{"formula": "hexagonal La2O3(0001) hydroxylated to 10.0 OH groups/nm²", "case": "surface O atom (bonded to 3 La, and to Hf of the adsorbate; 0.7 Å below the adsorbate-free surface's top heavy atom) beside intact adsorbed HfCl4, adsorbed at an areal density of 0.83/nm²", "xc": "r2SCAN ΔSCF on r2SCAN+rVV10 geometries", "remark": "its lab check passed, but had no case like this; one of several forms of this termination; the surface is metastable, as it has a lower form; the substrate's O line converged slowly; a bond of the surface opens", "initial-state part of BE(O 1s) − BE(substrate O 1s) [eV]": 0.81}